First-principles data

r2SCAN-L gives monoclinic AgGaSO5 in C2/c, monoclinic a volume of 12 Å³/atom. PBEsol gives tetragonal In3AlAs4 in I-42m, tetragonal a volume of 27 Å³/atom. HISS gives tetragonal Ca4S3Se in P4/mmm, tetragonal a volume of 24 Å³/atom. r2SCAN+D3(BJ) predicts that rhombohedral zirconium ditelluride (ZrTe2) in R-3m, rhombohedral ((0001) in-plane biaxial strain of -0.5%) has a volume of 32 Å³/atom. r2SCAN gives monoclinic HfPt2Ge3 in Pm, monoclinic a volume of 19 Å³/atom. SOGGA predicts that orthorhombic SnTi3C2Ge2 in Pmm2, orthorhombic has a volume of 18 Å³/atom. HSE12s gives rhombohedral SrCu4P2 in R-3m, rhombohedral a volume of 16 Å³/atom. HSE06+D3(BJ) gives trigonal Zr2Pt2Se7Te in P3m1, trigonal (+1.5% strain applied along the [1-100] axis) a volume of 22 Å³/atom. PET-OMat-S (machine-learned potential) gives GaAlSTeSe in P1 a volume of 28 Å³/atom. GFN1-xTB (tight binding) predicts that hexagonal SnSi3 in P-6m2, hexagonal has a volume of 24 Å³/atom. LDA predicts that tetragonal SrRh2P2 in I4/mmm, tetragonal has a volume of 17 Å³/atom. LDA gives tetragonal HfTiMoCu in P4mm, tetragonal a volume of 15 Å³/atom. r2SCAN gives orthorhombic cobalt digermanide (CoGe2) in Cmce, orthorhombic ((001) in-plane biaxial strain of +0.75%) a volume of 14 Å³/atom. PBEsol predicts that monoclinic Ba4ZnCuO6 in C2/m, monoclinic has a volume of 17 Å³/atom. vdW-DF-cx predicts that trigonal LaPbSbO6 in P312, trigonal has a volume of 15 Å³/atom. rVV10 gives monoclinic InAl2Se3 in C2/m, monoclinic a volume of 27 Å³/atom. PET-MAD-S 1.6 (machine-learned potential) gives hexagonal Ga4PN3 in P63mc, hexagonal a volume of 13 Å³/atom. HSE12 gives L12 PtAu3 in Pm-3m, cubic a volume of 17 Å³/atom. r2SCAN predicts that monoclinic BaAg2TiF8 in P2/m, monoclinic ((100) in-plane biaxial strain of -1.5%) has a volume of 15 Å³/atom. PET-MAD-S 1.6 (machine-learned potential) gives tetragonal MgSe2 in I4/mcm, tetragonal a volume of 21 Å³/atom. SevenNet-0 (machine-learned potential) gives tetragonal beryllium telluride (BeTe) in P42/mnm, tetragonal a volume of 24 Å³/atom. r2SCAN+D3(BJ)-ATM gives orthorhombic Ta2NbW3 in Cmmm, orthorhombic a volume of 17 Å³/atom. AM05 gives orthorhombic Sc4BiSb3 in Cmmm, orthorhombic a volume of 25 Å³/atom. r2SCAN+D3(BJ)-ATM predicts that SbAlPAs in R3m has a volume of 26 Å³/atom. r2SCAN predicts that rhombohedral In3GaAlN5 in R3m, rhombohedral has a volume of 14 Å³/atom. r2SCAN gives monoclinic Cu2HgSiSTe2Se in Cm, monoclinic a volume of 24 Å³/atom. PET-OMat-S (machine-learned potential) predicts that Ti7Al in P4/mmm has a volume of 17 Å³/atom. r2SCAN+D3(BJ) gives hexagonal CaPt2Zn3 in P6/mmm, hexagonal a volume of 17 Å³/atom. PBEsol gives inverse Heusler Co2NiGa a volume of 11 Å³/atom. r2SCAN predicts that cubic Rb2NaScCl6 in Fm-3m, cubic has a volume of 28 Å³/atom. HSE06+D3(BJ) predicts that CrCuSi2Te6 in R3 has a volume of 25 Å³/atom. r2SCAN gives triclinic AgCuCdGeSe3S in P1, triclinic a volume of 24 Å³/atom.